* MgO (space group Fm$\bar{3}$m, cubic), B replacing Mg ($\mathrm{B_{Mg}}$), net spin 0 μB at charge +1 and 1 μB at charge 0: r²SCAN (remark: this method missed its lab check) ε(0/1+) − E$_{v}$ 4.74 eV, E$_{c}$ − ε(0/1+) 0.95 eV
* Si$_{2}$CN$_{4}$ (space group Aea2, orthorhombic), interstitial F atom ($\mathrm{F_{i}}$): DD-RSH-CAM (remark: a lower state may be missing; the guest may have taken a host atom's site; the carriers may be the host's own; a charge may not be stable; this method missed its lab check) ε(0/1+) − E$_{v}$ 0.17 eV
* ordered Hf$_{0.5}$Zr$_{0.5}$O$_{2}$ (space group Pc, monoclinic), F–H defect pair ($\mathrm{F_{O}}$–$\mathrm{H_{i}}$), on the O site with 1 Hf + 2 Zr neighbours at a mean 2.11 Å, net spin 0 μB at charge +2 and 1 μB at charge +1: HSE (remark: one charge is never the lowest (negative U); the pair isn't bound at some charges) ε(1+/2+) − E$_{v}$ 5.10 eV, E$_{c}$ − ε(1+/2+) 0.51 eV
* wurtzite ZnO (space group P63mc), Sn on Zn's site, net spin 0 μB at charge +2 and 1 μB at charge +1: HSE ε(1+/2+) − E$_{v}$ 2.32 eV, E$_{c}$ − ε(1+/2+) 0.22 eV
* zinc-blende ZnS (space group F-43m), Au on Zn's site, net spin 1 μB at charge 0 and 0 μB at charge -1: HISS (remark: this method missed its lab check) ε(1-/0) − E$_{v}$ 1.19 eV, E$_{c}$ − ε(1-/0) 2.73 eV [expt.: ZnS (phase not stated): defect level above the valence band = 1200 meV, or 1.2 eV (for Au, acceptor)]
* α-SnO, interstitial Co atom ($\mathrm{Co_{i}}$): DD-RSH-CAM (remark: an unsure finite-size correction; a lower state may be missing; less sure for a partly filled d or f shell; a charge may not be stable; the host's gap may be too wide; this method missed its lab check) ε(1+/2+) − E$_{v}$ 0.13 eV
* zircon-type ZrSiO$_{4}$, Ru replacing Si ($\mathrm{Ru_{Si}}$): r2SCAN with HSE06 band edges (remark: less sure for a partly filled d or f shell; the carriers may be the host's own; a charge may not be stable; the host's gap may be too narrow) ε(2+/3+) − E$_{v}$ 0.30 eV, E$_{c}$ − ε(2+/3+) 6.14 eV
* c-Si, In–Zn defect pair ($\mathrm{In_{Si}}$–$\mathrm{Zn_{Si}}$), net spin 1 μB at charge 0 and 0 μB at charge -1: r²SCAN (remark: depends on the cell's size; this method missed its lab check) ε(1-/0) − E$_{v}$ 0.17 eV, E$_{c}$ − ε(1-/0) 0.60 eV
* alpha-GaN, B–Li defect pair ($\mathrm{B_{Ga}}$–$\mathrm{Li_{Ga}}$), net spin 1 μB at charge +1 and 0 μB at charge 0, in a metastable form at charge +1: HSE (remark: the same atoms are lower as another defect) ε(0/1+) − E$_{v}$ 0.29 eV, E$_{c}$ − ε(0/1+) 2.92 eV
* diamond (C), substitutional Au atom ($\mathrm{Au_{C}}$), net spin 2 μB at charge +1 and 3 μB at charge 0: HISS (remark: the spin is unsure; this method missed its lab check) ε(0/1+) − E$_{v}$ 1.92 eV, E$_{c}$ − ε(0/1+) 4.10 eV
* YAG (Y3Al5O12), Bi on Al's site, on the 16a site with 6 O neighbours at a mean 1.92 Å: G0W0 from r2SCAN + r2SCAN relaxation energies (remark: spin-orbit coupling matters here, and is left out; a charge may not be stable; the host's gap may be too narrow; not converged with the cell's size; not checked against measurements) ε(1+/2+) − E$_{v}$ 2.77 eV, ε(0/1+) − E$_{v}$ 2.75 eV
* wurtzite AlN (space group P6$_{3}$mc, hexagonal), Hf–vacancy defect pair ($\mathrm{Hf_{Al}}$–$\mathrm{Vac_{N}}$), net spin 1 μB at charge -1 and 0 μB at charge -2: DD-r2SCAN ε(2-/1-) − E$_{v}$ 5.47 eV, E$_{c}$ − ε(2-/1-) 1.18 eV
* trigonal LiNbO$_{3}$, interstitial Pt atom ($\mathrm{Pt_{i}}$): DD-RSH-CAM (remark: a lower state may be missing; spin-orbit coupling matters here, and is left out; less sure for a partly filled d or f shell; this method missed its lab check) ε(2-/0) − E$_{v}$ 5.17 eV, E$_{c}$ − ε(2-/0) 1.03 eV
* orthorhombic Sb$_{2}$S$_{3}$, interstitial Pd atom ($\mathrm{Pd_{i}}$): DD-RSH-CAM (remark: a lower state may be missing; less sure for a partly filled d or f shell; a charge may not be stable; this method missed its lab check) ε(2+/4+) − E$_{v}$ 0.18 eV, E$_{c}$ − ε(2+/4+) 1.63 eV, ε(1+/2+) − E$_{v}$ 0.71 eV, E$_{c}$ − ε(1+/2+) 1.10 eV, ε(0/1+) − E$_{v}$ 0.78 eV, E$_{c}$ − ε(0/1+) 1.04 eV
* bixbyite Sc$_{2}$O$_{3}$, interstitial W atom ($\mathrm{W_{i}}$): G0W0 from r2SCAN + r2SCAN relaxation energies (remark: a lower state may be missing; spin-orbit coupling matters here, and is left out; less sure for a partly filled d or f shell; the host's gap may be too narrow; not converged with the cell's size; not checked against measurements) ε(0/1+) − E$_{v}$ 4.42 eV
* monoclinic ZrO$_{2}$, Ag replacing Zr ($\mathrm{Ag_{Zr}}$), net spin 0 μB at charge -1 and 1 μB at charge -2: HISS (remark: this method missed its lab check) ε(2-/1-) − E$_{v}$ 2.40 eV, E$_{c}$ − ε(2-/1-) 3.74 eV